Relaxed structures from a DFT study of an O vacancy near the interface of Al2O3/SiO2 on Si(001)

They can include metastable forms and reference structures, such as a clean host or a free molecule. Learned potentials proposed many of the starting structures, and made any amorphous part.

A periodic cell (Al42H4O118Si118, charge +2), relaxed in HSE06:
282
Lattice="10.8885 0 0 0 10.8885 0 -0.3053 0.1939 35.7492" pbc="T T T"
O 8.039 8.173 0.072
Si 0.947 6.485 0.311
Si 6.645 1.081 0.494
Si 1.845 1.784 0.545
Si 3.514 3.532 0.501
Si 9.555 4.345 0.453
Si 9.183 9.338 0.494
Si 4.223 10.038 0.472
Si 7.073 7.226 0.931
Si 10.825 2.715 1.624
Si 2.57 5.367 1.632
Si 5.386 2.702 1.691
Si 10.844 8.167 1.677
Si 5.196 8.259 1.715
Si 8.142 5.455 1.939
Si 8.078 10.825 1.899
Si 2.758 0.17 1.966
Si 3.934 6.756 3.018
Si 9.507 1.373 3.072
Si 1.24 4.078 3.095
Si 6.684 4.067 3.118
Si 1.319 9.543 3.067
Si 9.536 6.89 3.203
Si 6.701 9.479 3.201
Si 4.153 1.446 3.278
Si 8.126 2.725 4.435
Si 5.345 5.47 4.437
Si 2.653 8.157 4.429
Si 10.849 10.903 4.442
Si 2.669 2.789 4.49
Si 10.838 5.436 4.507
Si 8.109 8.175 4.538
Si 5.413 10.88 4.58
Si 1.321 1.377 5.809
Si 6.815 1.37 5.849
Si 4.011 4.139 5.85
Si 9.456 4.082 5.84
Si 1.317 6.815 5.83
Si 6.73 6.796 5.83
Si 4.013 9.503 5.845
Si 9.482 9.576 5.837
Si 5.412 2.745 7.146
Si -0.032 2.733 7.184
Si 2.673 5.489 7.216
Si 8.104 5.457 7.185
Si -0.045 8.187 7.162
Si 5.4 8.169 7.202
Si 2.667 10.903 7.172
Si 8.15 10.919 7.223
Si 4.058 1.38 8.503
Si 6.743 4.107 8.528
Si 9.489 6.828 8.527
Si 1.323 9.531 8.523
Si 9.518 1.375 8.563
Si 1.322 4.109 8.562
Si 4.031 6.836 8.572
Si 6.781 9.537 8.554
Si 8.145 2.778 9.847
Si 2.739 2.757 9.883
Si -0.029 5.502 9.91
Si 5.38 5.457 9.897
Si 2.673 8.201 9.915
Si 8.165 8.186 9.915
Si -0.013 10.869 9.89
Si 5.381 10.89 9.873
Si 6.761 1.411 11.132
Si 1.4 1.335 11.173
Si 9.49 4.13 11.227
Si 6.758 6.817 11.216
Si 4.037 4.143 11.315
Si 1.331 6.864 11.313
Si 4.035 9.534 11.282
Si 9.571 9.503 11.302
Si 8.155 0.086 12.431
Si 0.07 2.746 12.433
Si 5.467 2.746 12.557
Si 8.095 5.479 12.584
Si 5.41 8.147 12.601
Si 2.679 10.9 12.641
Si 2.669 5.526 12.711
Si 0.031 8.172 12.795
Si 9.561 1.436 13.714
Si 6.811 9.63 13.754
Si 4.073 1.424 13.881
Si 1.237 4.087 13.953
Si 6.82 4.062 13.972
Si 9.44 6.729 14.041
Si 4.111 6.836 14.121
Si 1.421 9.608 14.202
Si 8.628 3.06 15.098
Si 8.332 8.523 15.1
Si 5.367 10.833 15.114
Si 2.885 2.966 15.179
Si 10.284 4.859 15.229
Si 10.533 10.824 15.221
Si 5.217 5.109 15.331
O 9.562 9.533 15.378
Si 3.172 8.549 15.478
O 3.986 4.086 15.608
O 4.342 9.659 15.598
H 6.025 0.555 16.295
O 8.284 2.235 16.492
O 2.318 2.369 16.587
H 10.673 5.166 16.633
O 7.663 8.382 16.593
O 10.438 0.669 16.684
O 5.813 5.382 16.816
O 2.964 8.189 17.084
Si 9.202 1.35 17.505
O 7.896 6.279 18.046
Si 8.089 7.861 18.034
Si 2.599 2.401 18.164
Si 6.519 5.446 18.249
O 3.954 10.42 18.242
O 8.349 0.294 18.358
O 4.179 2.044 18.516
O 9.849 2.436 18.515
Si 3.318 8.949 18.466
O 9.597 8.118 18.569
O 2.321 3.857 18.841
O 1.667 1.308 18.892
O 6.958 4.046 18.931
O 7.109 8.672 19.169
Si 4.404 0.651 19.296
O 1.908 9.163 19.259
O 5.677 6.181 19.37
O 4.223 8.306 19.602
Al 7.656 10.381 19.701
O 5.912 0.307 19.89
Si 9.962 2.724 20.07
Al 5.768 7.735 20.051
Si 9.742 8.061 20.191
O 0.107 3.924 20.291
Si 1.719 4.066 20.331
Si 7.095 3.849 20.525
Al 1.582 1.069 20.586
O 9.227 9.573 20.6
O 3.561 0.754 20.73
O 8.536 3.09 20.732
O 10.575 1.357 20.843
O 9.003 6.827 20.82
O 0.322 7.946 20.813
Si 1.602 8.867 20.785
O 2.116 5.469 20.928
O 5.922 2.877 21.032
O 2.184 2.711 21.237
O 7.858 0.461 21.337
Al 6.336 1.253 21.397
O 7.206 5.124 21.547
O 1.429 10.343 21.532
Al 9.556 10.97 21.656
O 6.115 7.911 21.769
O 2.533 8.228 21.974
Al 8.836 5.7 22.108
Al 2.852 6.451 22.108
Al 3.66 1.974 22.158
O 4.475 5.894 22.372
O 5.245 1.205 22.775
O 9.85 4.581 22.877
Al 6.265 6.115 22.856
Al 2.408 9.97 23.1
Al 5.628 8.684 23.232
O 2.698 0.878 23.343
O 10.105 10.811 23.261
O 3.436 3.232 23.465
O 8.12 6.597 23.467
O 4.125 9.613 23.504
O 2.397 5.891 23.742
Al 4.074 4.853 23.812
O 5.93 4.673 23.888
Al 5.01 0.154 24.131
O 6.468 10.016 24.131
O 0.513 2.474 24.173
O 5.782 7.299 24.235
Al 2.221 2.281 24.343
Al 10.136 3.768 24.323
Al 10.256 1.132 24.456
O -0.054 7.636 24.455
Al 9.086 7.302 24.721
O 1.773 9.571 24.742
O 9.01 2.318 24.794
Al 1.107 6.344 24.799
O 8.9 9.014 25.147
O 0.065 4.973 25.346
Al -0.066 9.327 25.29
Al 6.085 4.393 25.587
O 4.212 4.77 25.618
Al 7.367 9.678 25.621
O -0.179 0.192 25.814
O 4.305 0.2 25.785
O 5.903 2.48 25.755
Al 3.228 9.507 25.827
Al 5.415 7.209 25.934
O 3.796 7.853 25.916
O 2.668 2.252 26.05
Al 7.716 2.263 26.057
O 7.801 4.067 26.056
O 7.551 0.324 26.441
Al 4.381 1.956 26.447
O 9.06 6.718 26.413
O 1.572 6.606 26.496
O 6.392 5.895 26.638
O 6.328 8.606 26.626
Al 0.388 5.351 27.123
O -0.034 9.078 27.132
Al 3.425 4.708 27.157
Al 8.136 5.396 27.157
O 1.749 4.207 27.453
Al 2.681 7.465 27.578
O 2.846 9.249 27.568
Al 0.101 10.95 27.574
Al 1.651 2.393 27.683
Al 9.719 7.847 27.723
O -0.057 1.97 27.832
O 8.11 2.231 27.831
O 4.311 3.225 27.813
O 9.847 4.442 27.778
O 1.832 0.574 27.904
O 3.944 6.206 27.919
Al 7.924 0.521 28.155
O -0.16 6.558 28.438
Al 6.55 8.291 28.377
O 8.245 8.451 28.435
Al 9.54 2.896 28.505
Al 3.047 10.547 28.707
O 9.492 10.788 28.691
O 8.252 5.675 29.031
O 5.232 9.222 29.093
O 4.264 0.976 29.165
O 6.025 6.782 29.334
O 2.269 2.667 29.445
O 6.843 0.538 29.457
Al 4.013 2.948 29.528
O 2.38 7.143 29.474
Al 10.041 5.266 29.584
Al 4.131 6.544 29.706
Si 5.519 0.779 30.24
O 9.39 3.513 30.164
O 3.993 4.754 30.223
Si 7.177 6.028 30.186
O 0.86 4.736 30.264
O 3.053 9.743 30.281
O 0.472 10.344 30.273
Si 9.764 10.463 30.325
Si 4.594 9.174 30.593
Si 1.418 3.26 30.735
O 5.314 2.413 30.804
O 6.668 4.638 30.803
Al 1.335 6.604 30.839
O 10.335 6.564 30.925
O 9.205 9.058 30.898
O 9.053 0.769 31.074
O 4.505 7.69 31.113
O 0.45 2.183 31.294
O 5.248 10.502 31.333
O 7.833 6.898 31.384
Al 1.681 9.853 31.386
Al 9.657 2.317 31.539
Si 9.274 7.62 31.6
O 2.603 3.373 31.847
Si 5.943 3.662 31.834
Si 3.419 4.751 31.829
O 2.498 5.996 32.039
O 1.201 8.225 32.002
O 4.788 4.461 32.633
O 2.268 10.894 32.603
O 6.878 2.996 32.884
O 9.778 7.795 33.135
O 9.323 2.507 33.22
Si 0.434 8.202 33.486
Si 8.006 2.792 34.046
O 0.519 9.71 34.045
Si 1.821 10.714 34.118
O 1.097 7.219 34.571
O 1.393 1.205 34.836
H 3.558 4.056 34.843
O 2.987 9.9 34.926
O 7.321 1.681 34.996
O 8.267 4.1 34.971
H 9.277 10.18 34.984
O 5.167 0.26 35.688
O 10.356 5.604 35.667

A periodic cell (Al42H4O118Si118, charge +1, net moment 1 μB), relaxed in HSE06:
282
Lattice="10.8885 0 0 0 10.8885 0 -0.3053 0.1939 35.7492" pbc="T T T"
O 5.491 0.131 0.001
O 10.819 5.477 0.007
O 8.151 8.233 0.086
Si 1.062 6.614 0.32
Si 6.584 1.272 0.446
Si 9.266 9.433 0.47
Si 1.992 1.831 0.647
Si 3.597 3.615 0.576
Si 9.863 4.305 0.595
Si 4.309 10.055 0.58
Si 7.191 7.236 0.889
Si 2.678 5.483 1.661
Si 0.034 8.27 1.687
Si 8.152 0.12 1.776
Si 0.173 2.769 1.831
Si 5.412 2.781 1.81
Si 5.358 8.308 1.772
Si 8.256 5.451 1.881
Si 2.873 0.212 2.068
Si 9.587 1.436 3.102
Si 6.786 4.144 3.147
Si 4.05 6.835 3.057
Si 1.389 9.608 3.115
Si 1.419 4.198 3.204
Si 9.603 6.948 3.173
Si 6.832 9.633 3.167
Si 4.222 1.516 3.386
Si 0.025 0.073 4.481
Si 8.214 2.792 4.464
Si 0.025 5.527 4.531
Si 5.445 5.541 4.473
Si 2.74 8.222 4.457
Si 8.199 8.271 4.508
Si 5.522 0.055 4.616
Si 2.778 2.876 4.596
Si 1.386 1.448 5.844
Si 6.823 6.893 5.831
Si 6.909 1.438 5.885
Si 4.136 4.213 5.917
Si 9.541 4.154 5.86
Si 1.401 6.886 5.858
Si 4.103 9.567 5.866
Si 9.567 9.622 5.864
Si 2.744 0.075 7.187
Si 8.232 0.079 7.246
Si 0.035 2.797 7.216
Si 5.512 2.8 7.196
Si 2.752 5.55 7.244
Si 8.18 5.532 7.191
Si 0.038 8.245 7.194
Si 5.477 8.228 7.224
Si 4.132 1.433 8.525
Si 9.566 6.882 8.547
Si 1.403 9.592 8.546
Si 9.589 1.428 8.587
Si 1.396 4.167 8.584
Si 6.831 4.176 8.554
Si 4.109 6.892 8.595
Si 6.852 9.595 8.576
Si 2.807 2.807 9.897
Si 8.213 2.826 9.868
Si 0.034 5.546 9.931
Si 5.448 5.503 9.921
Si 2.743 8.249 9.931
Si 8.228 8.233 9.928
Si 0.055 10.919 9.911
Si 5.446 10.938 9.897
Si 1.465 1.387 11.183
Si 6.821 1.463 11.155
Si 9.552 4.169 11.248
Si 6.825 6.862 11.233
Si 4.101 4.179 11.334
Si 1.397 6.907 11.321
Si 9.627 9.548 11.312
Si 4.101 9.575 11.299
Si 8.204 0.122 12.448
Si 0.122 2.779 12.448
Si 5.523 2.785 12.589
Si 8.147 5.508 12.601
Si 5.467 8.177 12.617
Si 2.738 10.944 12.639
Si 2.718 5.551 12.717
Si 0.084 8.208 12.79
Si 9.609 1.472 13.728
Si 6.864 9.658 13.774
Si 4.13 1.443 13.901
Si 1.284 4.114 13.966
Si 6.863 4.109 14.01
Si 9.509 6.748 14.039
Si 4.156 6.855 14.117
Si 1.457 9.659 14.173
Si 8.665 3.083 15.119
Si 8.393 8.526 15.091
Si 5.403 10.834 15.144
Si 2.914 2.968 15.187
Si 10.568 10.849 15.232
Si 10.334 4.881 15.25
Si 5.233 5.132 15.373
Si 3.178 8.573 15.418
O 9.619 9.541 15.364
O 4.007 4.095 15.606
O 4.376 9.649 15.598
H 6.039 0.542 16.342
O 8.29 2.224 16.481
O 2.328 2.351 16.574
H 10.729 5.203 16.648
O 7.724 8.342 16.569
O 10.44 0.667 16.7
O 5.761 5.389 16.881
O 2.855 8.193 16.986
Si 9.188 1.334 17.515
O 7.889 6.229 18.02
Si 8.092 7.811 18.024
Si 2.576 2.355 18.162
O 3.841 10.379 18.225
O 8.325 0.272 18.349
Si 6.514 5.416 18.3
Si 3.224 8.892 18.396
O 4.146 1.982 18.524
O 9.827 2.43 18.513
O 9.584 8.042 18.603
O 2.303 3.81 18.833
O 1.626 1.264 18.867
O 6.94 4 18.949
O 7.086 8.643 19.098
O 1.824 9.042 19.216
Si 4.333 0.577 19.297
O 4.173 8.176 19.426
O 5.733 6.145 19.46
Al 7.608 10.336 19.682
O 5.839 0.215 19.87
Al 5.72 7.758 20.007
Si 9.954 2.699 20.073
Si 9.684 7.994 20.232
O 0.104 3.896 20.285
Si 1.72 4.011 20.335
Si 7.066 3.766 20.545
Al 1.536 0.996 20.563
O 9.178 9.518 20.604
O 3.487 0.668 20.727
O 8.535 3.065 20.736
O 10.547 1.308 20.814
O 0.267 7.854 20.846
Si 1.557 8.758 20.753
O 2.177 5.395 20.927
O 8.928 6.767 20.861
O 5.902 2.78 21.015
O 2.151 2.641 21.221
O 7.806 0.439 21.279
Al 6.245 1.147 21.399
O 1.374 10.246 21.48
O 7.161 5.003 21.618
O 6.012 8.163 21.647
Al 9.492 10.943 21.635
O 2.549 8.139 21.894
Al 8.815 5.578 22.109
Al 2.89 6.371 22.13
Al 3.551 1.888 22.208
O 4.509 5.806 22.48
O 5.143 1.117 22.765
O 9.865 4.474 22.852
Al 6.286 5.868 23.049
Al 2.35 9.894 23.036
Al 5.57 8.627 23.204
O 10.006 10.829 23.24
O 2.602 0.785 23.353
O 3.348 3.123 23.519
O 8.077 6.383 23.511
O 4.032 9.5 23.569
O 2.354 5.802 23.73
Al 4.004 4.728 23.889
O 5.871 4.472 24.042
O 6.402 9.981 24.061
O 0.502 2.413 24.223
O 5.833 7.249 24.22
Al 4.934 10.981 24.158
Al 10.121 3.691 24.331
O -0.128 7.492 24.422
Al 10.186 1.109 24.474
Al 2.203 2.145 24.492
O 1.663 9.39 24.588
Al 9.03 7.169 24.73
Al 1.052 6.239 24.785
O 8.965 2.32 24.876
O 8.851 8.902 24.985
Al -0.128 9.232 25.197
O -0.038 4.922 25.359
Al 7.344 9.587 25.494
Al 3.163 9.343 25.618
O 4.089 4.653 25.667
O 4.17 10.911 25.739
O -0.12 11.004 25.73
Al 5.915 4.188 25.774
O 5.779 2.248 25.936
Al 5.429 7.164 25.942
O 3.781 7.716 25.88
O 2.653 2.11 26.201
Al 7.635 2.075 26.182
O 7.719 0.189 26.283
O 7.593 3.866 26.355
O 8.876 6.693 26.442
O 1.526 6.48 26.473
O 6.297 5.81 26.644
O 6.247 8.636 26.567
Al 4.322 1.65 26.791
O -0.15 9.014 27.01
Al 0.3 5.285 27.135
Al 3.315 4.632 27.205
Al 7.998 5.342 27.229
O 2.506 9.153 27.277
O 1.644 4.147 27.527
Al 2.656 7.391 27.475
Al 0.159 10.912 27.473
O -0.073 1.989 27.732
Al 9.599 7.865 27.665
Al 1.649 2.336 27.843
O 9.686 4.446 27.75
O 8.103 1.851 27.934
O 4.193 3.255 27.939
O 3.9 6.134 27.922
Al 8.125 10.912 28.029
O 1.755 0.502 28.067
O 8.184 8.832 28.196
O 4.35 0.651 28.389
Al 9.45 2.819 28.405
O 10.604 6.563 28.408
Al 6.4 8.721 28.365
Al 3.034 10.284 28.468
O 9.758 10.752 28.723
O 4.627 8.985 28.841
O 6.663 10.65 28.953
O 8.135 5.762 29.136
O 6.05 7.104 29.323
O 2.327 7.194 29.372
O 2.26 2.659 29.65
Al 9.925 5.265 29.562
Al 4.12 6.649 29.633
Si 5.465 0.628 29.675
Al 4.04 3.183 29.695
O 9.306 3.564 30.013
O 5.352 2.133 30.196
O 0.8 4.784 30.195
O 2.841 9.83 30.203
Si 7.133 6.363 30.274
O 4.014 4.924 30.356
Si 9.876 10.704 30.377
Si 4.326 9.164 30.471
Al 1.243 6.618 30.666
O 0.5 10.953 30.707
O 9.477 9.215 30.825
O 8.883 0.934 30.887
Si 1.355 3.369 30.881
O 10.296 6.638 30.908
O 5.161 10.476 30.912
O 4.371 7.732 31.117
O 6.524 5.271 31.306
O 7.864 7.363 31.314
Al 9.383 2.508 31.434
Al 1.703 10.092 31.504
Si 9.384 7.819 31.58
O 0.218 2.611 31.658
O 2.614 3.549 31.932
Si 3.334 4.992 31.918
O 2.252 6.123 31.993
O 1.19 8.441 31.987
O 8.355 2.888 32.73
O 2.515 10.937 32.755
Si 6.074 5.535 32.881
O 4.514 5.095 32.988
O 9.83 7.944 33.14
Si 0.498 8.337 33.471
O 6.841 4.622 33.961
Si 7.747 3.278 34.114
O 0.6 9.832 34.097
Si 1.945 10.765 34.224
O 1.148 7.341 34.57
O 6.858 2.118 34.826
O 1.515 1.264 34.942
H 3.684 4.068 34.922
H 9.356 10.228 34.938
O 8.931 3.648 35.145
O 3.013 9.884 35.099

A periodic cell (Al42H4O118Si118, charge +1, net moment 1 μB), relaxed in HSE06:
282
Lattice="10.8885 0 0 0 10.8885 0 -0.3053 0.1939 35.7492" pbc="T T T"
Si 0.912 6.49 0.321
Si 9.514 4.36 0.442
Si 6.61 1.08 0.492
Si 1.843 1.79 0.545
Si 3.496 3.547 0.51
Si 6.935 7.08 0.466
Si 9.116 9.303 0.472
Si 4.227 9.991 0.499
Si 10.805 2.724 1.599
Si 2.557 5.389 1.633
Si 5.371 2.716 1.692
Si 5.302 8.236 1.677
Si 10.79 8.163 1.679
Si 8.075 5.545 1.833
Si 8.046 10.813 1.888
Si 2.746 0.162 1.958
Si 9.485 1.375 3.043
Si 3.951 6.798 2.974
Si 1.288 9.547 3.047
Si 1.215 4.092 3.081
Si 6.697 4.112 3.066
Si 9.476 6.867 3.17
Si 6.648 9.498 3.193
Si 4.128 1.457 3.271
Si 8.11 2.747 4.398
Si 5.332 5.484 4.401
Si 2.646 8.169 4.399
Si 10.825 10.911 4.425
Si 2.645 2.804 4.476
Si 10.809 5.457 4.486
Si 8.078 8.19 4.505
Si 5.4 10.906 4.575
Si 1.301 1.384 5.793
Si 6.8 1.4 5.832
Si 9.442 4.09 5.819
Si 4.003 4.155 5.825
Si 1.307 6.825 5.802
Si 6.713 6.807 5.807
Si 3.995 9.521 5.827
Si 9.459 9.576 5.814
Si 5.4 2.766 7.134
Si -0.057 8.196 7.141
Si 8.134 0.043 7.199
Si -0.049 2.742 7.17
Si 2.662 5.5 7.194
Si 8.087 5.466 7.165
Si 5.382 8.179 7.182
Si 2.649 10.912 7.159
Si 4.046 1.391 8.487
Si 9.503 1.382 8.549
Si 1.312 4.119 8.543
Si 6.73 4.121 8.52
Si 9.478 6.835 8.508
Si 1.307 9.539 8.512
Si 6.767 9.547 8.534
Si 4.018 6.845 8.557
Si 8.133 2.785 9.837
Si 2.727 2.767 9.871
Si -0.04 5.508 9.896
Si 5.369 5.47 9.889
Si 2.66 8.208 9.904
Si 8.152 8.194 9.897
Si -0.028 10.877 9.88
Si 5.37 10.899 9.86
Si 6.751 1.416 11.126
Si 1.388 1.343 11.162
Si 9.482 4.134 11.219
Si 6.749 6.825 11.209
Si 4.028 4.151 11.306
Si 1.322 6.867 11.304
Si 4.026 9.541 11.272
Si 9.557 9.509 11.29
Si 8.142 0.089 12.429
Si 0.062 2.75 12.432
Si 5.459 2.755 12.551
Si 8.086 5.484 12.577
Si 5.402 8.154 12.596
Si 2.67 10.908 12.63
Si 2.661 5.53 12.709
Si 0.021 8.177 12.783
Si 9.552 1.437 13.713
Si 6.803 9.63 13.759
Si 4.067 1.429 13.875
Si 1.234 4.086 13.957
Si 6.814 4.066 13.975
Si 9.434 6.731 14.034
Si 4.106 6.841 14.121
Si 1.412 9.612 14.189
Si 8.621 3.059 15.102
Si 8.329 8.52 15.102
Si 5.357 10.837 15.112
Si 2.889 2.969 15.185
Si 10.278 4.862 15.226
Si 10.527 10.823 15.216
Si 5.216 5.115 15.339
O 9.553 9.536 15.39
Si 3.16 8.558 15.47
O 3.985 4.091 15.622
O 4.329 9.669 15.613
H 6.011 0.562 16.294
O 8.286 2.232 16.504
O 2.343 2.365 16.603
H 10.661 5.171 16.632
O 7.674 8.371 16.607
O 10.439 0.662 16.689
O 5.807 5.385 16.835
O 2.939 8.204 17.081
Si 9.208 1.345 17.509
Si 8.096 7.852 18.047
O 7.899 6.27 18.068
Si 2.624 2.394 18.177
Si 6.518 5.439 18.265
O 3.962 10.417 18.268
O 8.36 0.298 18.385
O 4.199 2.034 18.549
O 9.869 2.431 18.516
Si 3.311 8.947 18.464
O 9.6 8.106 18.597
O 1.688 1.306 18.91
O 2.352 3.847 18.864
O 6.954 4.035 18.945
O 7.115 8.667 19.181
Si 4.412 0.64 19.328
O 1.909 9.174 19.273
O 5.691 6.171 19.401
O 4.214 8.277 19.586
Al 7.664 10.373 19.72
O 5.915 0.284 19.927
Si 9.982 2.715 20.07
Al 5.764 7.737 20.057
Si 9.75 8.047 20.217
O 0.131 3.911 20.298
Si 1.743 4.054 20.35
Si 7.108 3.829 20.535
Al 1.594 1.063 20.6
O 9.229 9.558 20.631
O 8.56 3.09 20.732
O 3.567 0.743 20.765
O 10.589 1.346 20.849
O 9.033 6.801 20.85
O 0.336 7.946 20.835
Si 1.617 8.864 20.798
O 2.142 5.46 20.939
O 5.946 2.855 21.056
O 2.197 2.701 21.268
O 7.872 0.461 21.357
Al 6.338 1.23 21.434
O 7.223 5.096 21.571
O 1.445 10.338 21.555
Al 9.567 10.967 21.675
O 6.104 7.937 21.768
O 2.561 8.223 21.975
Al 8.865 5.652 22.12
Al 2.878 6.442 22.117
Al 3.65 1.958 22.212
O 4.5 5.876 22.402
O 5.244 1.186 22.811
O 9.889 4.533 22.883
Al 6.295 6.062 22.9
Al 2.409 9.956 23.117
Al 5.631 8.668 23.25
O 10.132 10.823 23.276
O 2.728 0.852 23.416
O 3.44 3.209 23.525
O 8.142 6.539 23.48
O 4.113 9.576 23.587
O 2.397 5.876 23.738
Al 4.077 4.837 23.833
O 5.933 4.624 23.933
O 6.469 10.009 24.129
Al 5.003 0.149 24.185
O 5.832 7.277 24.241
O 0.586 2.449 24.284
Al 10.182 3.736 24.34
Al 10.295 1.117 24.494
Al 2.303 2.237 24.482
O -0.051 7.603 24.468
Al 9.092 7.269 24.731
O 1.759 9.528 24.735
O 9.042 2.307 24.807
Al 1.116 6.32 24.806
O 8.906 8.986 25.133
Al -0.06 9.296 25.305
O 0.069 4.959 25.36
Al 6.049 4.341 25.648
O 4.206 4.833 25.626
Al 7.371 9.649 25.608
O -0.169 0.16 25.846
Al 3.264 9.434 25.757
O 4.324 11.01 25.839
O 5.886 2.43 25.894
Al 5.42 7.157 25.933
O 3.803 7.783 25.887
Al 7.73 2.248 26.066
O 7.787 4.044 26.064
O 2.776 2.204 26.195
O 7.586 0.3 26.41
O 9.047 6.697 26.422
O 1.587 6.557 26.504
O 6.325 8.578 26.609
O 6.385 5.863 26.68
Al 4.46 1.81 26.766
Al 0.384 5.322 27.136
O -0.033 9.037 27.138
Al 3.41 4.748 27.151
Al 8.135 5.368 27.167
O 1.751 4.186 27.48
O 2.804 9.211 27.487
Al 2.647 7.452 27.594
Al 0.117 10.917 27.603
Al 1.677 2.368 27.744
Al 9.705 7.824 27.73
O 8.155 2.2 27.825
O 9.836 4.429 27.785
O -0.034 1.966 27.875
O 4.385 3.388 27.875
O 1.811 0.545 27.962
O 3.922 6.232 27.964
Al 7.981 0.484 28.112
O -0.158 6.542 28.437
Al 6.536 8.292 28.362
O 8.231 8.462 28.415
Al 9.556 2.888 28.533
Al 3.097 10.498 28.588
O 4.396 0.933 28.719
O 9.517 10.748 28.688
O 8.255 5.689 29.037
O 5.175 9.209 29.036
O 6.881 0.518 29.391
O 6.022 6.821 29.371
O 2.355 2.678 29.491
O 2.362 7.194 29.512
Al 4.015 3.264 29.558
Al 10.054 5.271 29.609
Al 4.126 6.651 29.737
Si 5.499 0.852 30.011
O 9.402 3.53 30.184
Si 7.179 6.037 30.192
O 3.03 9.827 30.213
O 0.884 4.745 30.285
O 3.978 4.906 30.31
O 0.445 10.34 30.314
Si 9.746 10.455 30.337
O 5.266 2.454 30.649
Si 4.564 9.266 30.553
Si 1.446 3.274 30.764
O 6.64 4.636 30.763
O 10.342 6.582 30.932
Al 1.343 6.652 30.901
O 9.156 9.057 30.893
O 9.042 0.793 31.033
O 4.485 7.807 31.134
O 5.176 10.661 31.171
O 0.469 2.187 31.285
O 7.843 6.873 31.404
Al 1.692 9.887 31.388
Al 9.671 2.313 31.553
Si 9.27 7.627 31.617
Si 5.954 3.642 31.802
O 2.621 3.421 31.878
Si 3.422 4.807 31.928
O 1.209 8.249 32.005
O 2.488 6.04 32.131
O 4.821 4.431 32.645
O 2.331 10.896 32.601
O 6.921 2.925 32.779
O 9.784 7.826 33.134
O 9.334 2.459 33.23
Si 0.436 8.24 33.501
Si 7.999 2.767 34.03
O 0.526 9.763 34.002
Si 1.857 10.731 34.12
O 1.079 7.254 34.584
O 1.432 1.233 34.812
H 3.527 4.065 34.845
O 8.263 4.09 34.919
O 2.978 9.883 34.938
O 7.257 1.688 34.962
H 9.306 10.226 35.037
O 10.348 5.593 35.639
O 5.126 0.271 35.688
O 7.725 8.379 35.67
